First-principles data

| compound | symmetry | case | functional | remark | result |
|---|---|---|---|---|---|
| LiBaGaF6 | P312 | - | r2SCAN with spin–orbit coupling | - | valence-band spin splitting Δv 30 meV; conduction-band spin splitting Δc 0.00 meV |
| Fr2KTaPo4 | I-42m | - | r2SCAN+rVV10 | - | density 6.58 g/cm³; formation enthalpy with spin-orbit coupling -0.614 eV per atom |
| Li2Fe(HPO4)(PO4) | P2_1 | - | r2SCAN+U | - | DOS effective mass md* of the conduction band 27 mₑ; effective density of states at the conduction band edge at room temperature 3.5e+21 per cm³; energy difference from the first conduction band to the next with the same spin 0.00 eV; effective mass of holes 4.1 mₑ; m*_DOS,h 4.3 mₑ; effective density of states at the valence band edge at room temperature 2.2e+20 per cm³ |
| La2In3Al | Fmmm | - | DFT-r2SCAN | - | Drude plasma energy ħΩ_p 3.66 eV; Fermi velocity vF (rms) 5.34 ×10⁵ m/s; ρλ 20.8 ×10⁻¹⁶ Ω m²; ħω_p,min 3.29 eV; plasma frequency along the direction where it is highest 4.19 eV; figure of merit ρλ along the optimal transport axis 15.6 ×10⁻¹⁶ Ω m² |
| HoAl3 | R-3m | - | DFT-r2SCAN | metallic, and in good metals electrons carry most of the heat | B/G ratio 1.23; longitudinal sound velocity 5.66 km s⁻¹; transverse acoustic velocity 3.54 km s⁻¹; Debye-averaged speed of sound 3.90 km s⁻¹; Debye temperature 436 K; minimal lattice thermal conductivity (k_min) 1.0 W/(m K) |
| MnS6Br2 | C2/m | - | r2SCAN+rVV10 | - | magnetic moment 0.0 μB/atom |
| KLaIn2Br6 | R3 | - | r2SCAN+rVV10 | - | principal component of the electric field gradient at the potassium site 1.35 ×10²¹ V/m²; potassium electric field gradient (EFG) asymmetry parameter 0.00; K quadrupolar coupling constant CQ (absolute value) 1.97 MHz; highest K NQR frequency 0.985 MHz; principal component of the electric field gradient at the lanthanum site 2.40 ×10²¹ V/m²; lanthanum electric field gradient (EFG) asymmetry parameter 0.00 |
| Y2Cu5Al5 | Pmmm | - | DFT-r2SCAN | - | K0 111 GPa |
| La3MgC4 | C2/m | - | DFT-r2SCAN | - | K0 76 GPa |
| Fe2Co4Zn2C | I4/mmm | - | DFT-r2SCAN | - | ρλ figure of merit along the worst transport axis 22.9 ×10⁻¹⁶ Ω m²; current spin polarization 75 % |
| Ba2IrZn3Sn4 | P-4m2 | 119Sn Mössbauer resonance | DFT-r2SCAN | - | site-averaged isomer shift δIS (CaSnO3 or SnO2 reference) 2.02 mm/s |
| MnBO3 | R-3 | - | r2SCAN+U | - | effective density of states at the valence band edge at room temperature 9.6e+19 per cm³; valence-band separation Ev1 − Ev2 within the VBM spin channel 0.03 eV; energy separation between the spin-up and spin-down valence-band maxima 1.50 eV |